Simulation summary

A neutral Mo vacancy (site 1 of 2) in orthorhombic WTiMo₂S₈ (No. 25) (24-atom cell, from the pure elements) was studied in PET-OMat-S (machine-learned potential) (remark: doubtful: it includes the strain energy of another functional's geometry), where its formation enthalpy equals 6.45 eV.